Simulation summary

compound & symmetry & case & functional & remark & result \\
\hline
Co1 Fe3 Ir4 Sr8 & R3m & - & rVV10 & - & N(E) within ~0.4 eV of E$_{F}$ 0.857 states/eV per atom; spin polarization ratio near the Fermi energy -22.80 %; maximum spin magnetic moment on a single atom 2.129 Bohr magnetons \\
Pd3Ni3Ag2AuSn6 & R3 & - & vdW-DF2 & - & N(E) within ~0.4 eV of E$_{F}$ 0.371 states/eV per atom \\
Fe1 Ge1 Pb1 & P4/mbm & - & r2SCAN meta-GGA & - & N(E) within ~0.4 eV of E$_{F}$ 0.564 states/eV per atom; spin polarization ratio near the Fermi energy -30.55 %; maximum spin magnetic moment on a single atom 2.748 Bohr magnetons \\
Co5 Fe5 Ni1 Pt1 & Imm2 & (001) biaxial strain, ε = -1% & GGA-PBEsol & - & N(E) within ~0.4 eV of E$_{F}$ 0.874 states/eV per atom; spin polarization ratio near the Fermi energy -57.57 %; maximum spin magnetic moment on a single atom 2.877 Bohr magnetons; energy difference ΔE with respect to the unstrained lattice 0.738 meV per atom; mean in-plane normal stress in the tension-positive convention -0.964 GPa \\
CaPdAgSn2 & F222 & I-4m2 order & r2SCAN meta-GGA & - & N(E) within ~0.4 eV of E$_{F}$ 0.434 states/eV per atom \\
Au2 Cu1 Pd7 Sn2 & Cm & - & r2SCAN meta-GGA & - & N(E) within ~0.4 eV of E$_{F}$ 0.393 states/eV per atom \\
Nb1 Pt14 Ta1 & P$\bar{1}$ & - & vdW-DF-C09 & - & N(E) within ~0.4 eV of E$_{F}$ 0.819 states/eV per atom \\
C1 Ge6 Si5 & Pm & at 1.5 GPa & r2SCAN meta-GGA & - & N(E) within ~0.4 eV of E$_{F}$ 0.053 states/eV per atom \\
C1 Ge5 & Fmmm & keeping the Si$_{5}$C lattice & optB88-vdW & - & N(E) within ~0.4 eV of E$_{F}$ 0.158 states/eV per atom \\
In2 Pt3 & P6$_{3}$/mmc & [0001], [11$\bar{2}$0] shear strain component = +3.6% & r2SCAN meta-GGA & - & N(E) within ~0.4 eV of E$_{F}$ 0.211 states/eV per atom; energy difference ΔE with respect to the unstrained lattice 3.287 meV per atom; shear stress τ 1.545 GPa \\
Mn7 Pd9 & I4/mmm & at 12 GPa & GGA-PBEsol & not the ground state & N(E) within ~0.4 eV of E$_{F}$ 0.553 states/eV per atom; spin polarization ratio near the Fermi energy -13.66 %; maximum spin magnetic moment on a single atom 3.796 Bohr magnetons \\
Ir2Bi5O12 & C2/m & +2.25% shear strain between [001] and [010] & r2SCAN meta-GGA & - & N(E) within ~0.4 eV of E$_{F}$ 0.296 states/eV per atom; energy difference ΔE with respect to the unstrained lattice 0.997 meV per atom; shear stress τ 0.978 GPa \\
Fe3 Pd5 & Cmmm & without spin polarization & LAK & - & N(E) within ~0.4 eV of E$_{F}$ 1.792 states/eV per atom \\
Al5 Cu6 W1 & Cmmm & - & r2SCAN meta-GGA & - & N(E) within ~0.4 eV of E$_{F}$ 0.350 states/eV per atom \\
Al1 Co7 Fe1 Ta3 & P3m1 & - & AM05 & - & N(E) within ~0.4 eV of E$_{F}$ 1.356 states/eV per atom; spin polarization ratio near the Fermi energy -9.90 %; maximum spin magnetic moment on a single atom 1.757 Bohr magnetons \\
Ca3 N6 W2 & I4/mmm & (001) biaxial strain, ε = +2% & GGA-PBEsol & - & N(E) within ~0.4 eV of E$_{F}$ 0.090 states/eV per atom; energy difference ΔE with respect to the unstrained lattice 11.31 meV per atom; mean in-plane normal stress in the tension-positive convention 6.912 GPa \\
Al8 As1 N2 P4 Sb1 & Fmm2 & uniaxial strain ε = +1.5% along [001] & GGA-PBEsol & - & N(E) within ~0.4 eV of E$_{F}$ 0.070 states/eV per atom; energy difference ΔE with respect to the unstrained lattice 0.834 meV per atom; σ (uniaxial, tension positive) 0.949 GPa \\
Pt4 Si4 Ti1 Zr2 & Immm & +2.4% [010] uniaxial strain, lateral dimensions fixed & HSE06 hybrid DFT & - & N(E) within ~0.4 eV of E$_{F}$ 0.199 states/eV per atom \\
Nb1 Si4 Ti1 & C2/m & - & BLYP & - & N(E) within ~0.4 eV of E$_{F}$ 0.415 states/eV per atom \\
Co12 Mo2 Nb1 W1 & P$\bar{6}$m2 & - & GGA-PBEsol & - & N(E) within ~0.4 eV of E$_{F}$ 0.904 states/eV per atom; spin polarization ratio near the Fermi energy -3.49 %; maximum spin magnetic moment on a single atom 0.260 Bohr magnetons \\
As1 Mn1 Mo1 & P4/nmm & - & r2SCAN meta-GGA & - & N(E) within ~0.4 eV of E$_{F}$ 0.566 states/eV per atom; maximum spin magnetic moment on a single atom 3.562 Bohr magnetons \\
S8 Sn2 Ta1 Zr1 & P2/m & (100) biaxial strain, ε = +1.2% & rev-vdW-DF2 & - & N(E) within ~0.4 eV of E$_{F}$ 0.233 states/eV per atom; energy difference ΔE with respect to the unstrained lattice 1.339 meV per atom; mean in-plane normal stress in the tension-positive convention 0.851 GPa \\
Bi2 In6 P1 Sb3 & Cm & - & vdW-DF-cx & - & N(E) within ~0.4 eV of E$_{F}$ 0.101 states/eV per atom \\
Au3 Mo4 O12 & Im$\bar{3}$ & keeping the Mo$_{4}$Cu$_{3}$O$_{12}$ lattice & r2SCAN meta-GGA & - & N(E) within ~0.4 eV of E$_{F}$ 0.282 states/eV per atom \\
Cs1 Te5 Ti1 U1 & Pmma & (001) biaxial strain, ε = +2.4% & PBEsol+SOC & - & N(E) within ~0.4 eV of E$_{F}$ 0.866 states/eV per atom; maximum spin magnetic moment on a single atom 1.444 Bohr magnetons; magnitude of the largest atomic orbital magnetic moment 2.045 Bohr magnetons \\
Co1 Ni3 Si5 V3 & R3m & - & GGA-PBEsol & - & N(E) within ~0.4 eV of E$_{F}$ 0.551 states/eV per atom; spin polarization ratio near the Fermi energy 1.12 %; maximum spin magnetic moment on a single atom 0.402 Bohr magnetons \\
Ni7Zn3 & C2/m & spins alternating (010) planes & r2SCAN meta-GGA & doubtful: a label or description may not fit the structure that was computed & N(E) within ~0.4 eV of E$_{F}$ 0.861 states/eV per atom; maximum spin magnetic moment on a single atom 0.433 Bohr magnetons; relative energy E$_{rel}$ (FM-initialized state taken as zero) 9.51 meV per Ni atom \\
Mo2 O8 Ta1 & P$\bar{3}$m1 & - & r2SCAN+rVV10 & - & N(E) within ~0.4 eV of E$_{F}$ 0.281 states/eV per atom \\
Co1 Fe1 Mn1 Ni9 & P4mm & - & WC & - & N(E) within ~0.4 eV of E$_{F}$ 1.029 states/eV per atom; spin polarization ratio near the Fermi energy -52.80 %; maximum spin magnetic moment on a single atom 3.298 Bohr magnetons \\
Ag2 Mn1 Sb2 Te6 & C2/m & - & HSE06 hybrid DFT & - & N(E) within ~0.4 eV of E$_{F}$ 0.369 states/eV per atom; spin polarization ratio near the Fermi energy 29.94 %; maximum spin magnetic moment on a single atom 4.551 Bohr magnetons \\
Ag4 Al3 Co1 & R3m & without spin polarization & GGA-PBEsol & - & N(E) within ~0.4 eV of E$_{F}$ 0.466 states/eV per atom; ΔE vs. the FM-initialized calculation 21.46 meV per Co atom \\
As3 Co2 Fe2 P1 Pd4 & Fmm2 & [010], [001] shear strain component = +3.6% & optB88-vdW & - & N(E) within ~0.4 eV of E$_{F}$ 0.829 states/eV per atom \\